Calculated properties

HSE06 hybrid DFT run on SrAg₂Te₂ (space group #164), (101̄1) surface, top layer Ag, then Te, from the bulk band edges finished: IP = 4.73 eV
r2SCAN meta-GGA run on CuInSiS4 (space group I-4), (110) surface, ending in S over CuIn, from the bulk band edges finished: IP = 6.39 eV
r2SCAN meta-GGA run on TaVO₅ (space group #14), (100) surface, top layer O, then V and O, from the bulk band edges finished: IP = 8.81 eV
HSE06 hybrid DFT run on MgNi₂O₃ (space group #71), (101) surface, top layer NiO, then MgO, from the bulk band edges finished: IP = 6.05 eV
HSE06 hybrid DFT run on MnSn₄Te₅ (space group #79), (100) surface, top layer Sn, then Te, from the bulk band edges finished: IP = 4.32 eV
HSE06 hybrid DFT run on SiP (space group R-3m), (0001) surface, ending in P over Si, from the bulk band edges finished: IP = 5.27 eV
HSE06 hybrid DFT run on Mg(VO)₂(PO₄)₂ (space group #14), (011) surface, top layer O, then half a layer of Mg and VO, from the bulk band edges finished: IP = 7.90 eV
r2SCAN meta-GGA run on lanthanum orthophosphate (LaPO₄) (space group #14), (001) surface, top layer O, then 2 O, from the bulk band edges finished: IP = 7.69 eV
r2SCAN meta-GGA run on NiRhBO₅ (space group #9), (110) surface, top layer Ni, then O, from the bulk band edges finished: IP = 6.82 eV
r²SCAN+rVV10 run on Rb₃Nb₂Br₉ (space group #194), (101̄1) surface, top layer Br, then Rb, from the bulk band edges finished: IP = 4.59 eV
HSE06 hybrid DFT run on Cu3(AsO4)2 (space group P-1), (011) surface, ending in Cu over O, from the bulk band edges finished: IP = 8.05 eV
r²SCAN+rVV10 run on C₂₆H₂₂Bi₂Br₆S₄ (space group #2), (1̄13) surface, top layer H, then H₂S, from the bulk band edges finished: IP = 5.90 eV